First-principles data

[r2SCAN+rVV10] SiO₂(101) (α-cristobalite) terminated by 2.4 OH and 2.4 trimethylsilyloxy groups per nm², band of the symmetric C-H stretch of CH3 bonded to Si (the higher in wavenumber of 2 such; 2 modes per cell) at the reacting site after the step O-H* + HfCl4 → O-HfCl3* + HCl, slab model with a cell area of 1.6 nm² (remark: not checked against measurements; one of several forms of this termination; the product may have lower forms): surface-normal component of the infrared intensity per cell = 3.2 km/mol